Calculated properties

According to HSE06, BaSrZnBi₂ (Cmc2₁) has a calculated Eg (direct) of 0.417 eV. According to evGW0@r2SCAN, SnC2N2Se2 (P-1) (at 2 GPa) has a calculated Eg (direct) of 3.480 eV. According to evGW@r2SCAN, K3Tl2Br5 (I4/mmm) has a calculated Eg (direct) of 4.925 eV. At the LDA level, CsRbLi2Br4 (Imm2) (+2.4% shear strain between [100] and [010]) shows a calculated Eg (direct) of 3.938 eV. According to SCAN+rVV10, In₂Al₃AsP₄ (R3m) (biaxial ε∥ = -1.6%, (0001) plane) has a calculated Eg (direct) of 1.458 eV. According to HSE06, inverse spinel dimagnesium titanate (Imma) (biaxial ε∥ = +3%, (010) plane) has a calculated Eg (direct) of 4.006 eV. At the WC level, Ag₃TeS₃F (R3m) shows a calculated Eg (direct) of 0.963 eV. At the TASK level, C₆H₁₆Al₂Cl₄N₂ (P-1) (0.5 GPa) shows a calculated Eg (direct) of 8.003 eV.